First-principles data

rhombohedral ZnBe2N2 (R-3m, no. 166) by r²SCAN => net moment 0.0 μB per atom
orthorhombic Ba2Ag7 (Cmcm, no. 63) by r²SCAN+rVV10 => net moment 0.0 μB per atom
Pt7I8Br6 (Pnnm) by r²SCAN => net moment 0.0 μB per atom
V3OsN (Pm-3m) by r²SCAN => net moment 0.0 μB per atom
hexagonal SnTa2MoSe3S3 (P63, no. 173) by HSEsol => net moment 0.0 μB per atom
cubic Cu3PaSe4 (P-43m, no. 215) by HSE => net moment 0.0 μB per atom
cubic V6GeAs (Pm-3, no. 200) by r²SCAN+rVV10 => net moment 0.0 μB per atom
monoclinic MoRuGe4 (Cm, no. 8) by HSE => net moment 0.0 μB per atom
orthorhombic Ag2CdGeS4 (Pna21, no. 33) by r²SCAN => net moment 0.0 μB per atom
RhSbAs (P21/c) by r²SCAN => net moment 0.0 μB per atom
Mg3Ga9O16 (P-4m2) by r²SCAN => net moment 0.0 μB per atom
hexagonal Ba4Al6O13 (P63mc, no. 186) by r²SCAN => net moment 0.0 μB per atom
CuSc3O5 (C2/c) by r²SCAN+U => net moment 0.0 μB per atom
orthorhombic CaCu2O2 (Pnma, no. 62) by r²SCAN+U => net moment 0.0 μB per atom
rhombohedral PbBi2Po4 (R-3m, no. 166) by HSE06+D3 => net moment 0.0 μB per atom
ZrTi3N3 (Cm) by r²SCAN => net moment 0.0 μB per atom
monoclinic Cu2CdGeTe2Se2 (C2, no. 5) by HSE06+D3 => net moment 0.0 μB per atom
ZrO2 (Pca21) by r²SCAN => net moment 0.0 μB per atom
tetragonal Zn2SiSe4 (I-4, no. 82) by r²SCAN+rVV10 => net moment 0.0 μB per atom
Sr3Co4Ge4 (I-43m) by r²SCAN => net moment 0.0 μB per atom
orthorhombic KBa2AlTe4 (Pnma, no. 62) by r²SCAN+rVV10 => net moment 0.0 μB per atom
trigonal YSiS (P31m, no. 157) by r²SCAN => net moment 0.0 μB per atom
TeS2O8 (C2/c) by r²SCAN+rVV10 => net moment 0.0 μB per atom
rhombohedral Ta2VWRe4 (R-3m, no. 166) by r²SCAN => net moment 0.0 μB per atom
LiLa2NbO6 (P21/c) by r²SCAN => net moment 0.0 μB per atom
Fe7GaTe8 (C2) by r²SCAN => net moment 0.0 μB per atom
tetragonal AgAlGe2P4 (I-42m, no. 121) by HSE06+D3 => net moment 0.0 μB per atom
trigonal Hg9Al2Ge4F24 (P-3, no. 147) by r²SCAN+rVV10 => net moment 0.0 μB per atom
orthorhombic CsScO2 (Pbca, no. 61) by r²SCAN+rVV10 => net moment 0.0 μB per atom
hexagonal LaY3Rh3PtSbTe3 (P63mc, no. 186) by r²SCAN+rVV10 => net moment 0.0 μB per atom
orthorhombic TiMoH2S2 (Pmc21, no. 26) by r²SCAN+rVV10 => net moment 0.0 μB per atom
triclinic ZrMo6O20 (P-1, no. 2) by r²SCAN => net moment 0.0 μB per atom